DFT results

At the r2SCAN meta-GGA level, K3VMo3O13·2H2O (space group C2/m) shows an elastic modulus c46 of 1.6 GPa. According to r2SCAN meta-GGA, PdPuP (space group P63/mmc, no. 194) has a volume of 19.6 Å³/atom. According to r2SCAN meta-GGA, In3Ba4Ge (space group Pmm2, no. 25) has a barium 5p occupation number per atom of 6.0, an occupied Ba 5p band center relative to the Fermi level of -14.20 eV, an indium 5s occupation number per atom of 1.5, an occupied In 5s band center relative to the Fermi level of -5.09 eV, an indium 5p occupation number per atom of 2.7 and an occupied In 5p band center relative to the Fermi level of -1.42 eV. At the HSE06 hybrid DFT level, Os2Lu5O12 (space group C2/m, no. 12) shows a calculated minimum direct band gap of 1.47 eV. According to r2SCAN+U, Mo2Dy2O7 (space group I41/a, no. 88) has an elastic modulus c16 of -1.0 GPa. According to r2SCAN+rVV10, Y2OI3 (space group C2/m, no. 12) has an electric field gradient (EFG) Vzz at oxygen nuclei of 1.05 ×10²¹ V/m², an asymmetry parameter of the electric field gradient at O of 0.98, a magnitude of the O quadrupole coupling constant of 0.652 MHz and a maximum oxygen nuclear quadrupole resonance (NQR) frequency of 0.173 MHz. According to r2SCAN meta-GGA, Pd9Co4Ti11 (space group Cmmm, no. 65) has a cobalt site moment of 0.33 μB. At the r2SCAN meta-GGA level, AlCu6Sr (space group Immm, no. 71) (remark: metallic, and in good metals electrons carry most of the heat) shows a B/G ratio of 2.54, a speed of longitudinal sound waves of 4.12 km s⁻¹, a shear wave velocity of 2.09 km s⁻¹, a mean acoustic wave velocity of 2.34 km s⁻¹, a θD of 275 K and an amorphous limit of the lattice thermal conductivity of 0.72 W/m·K.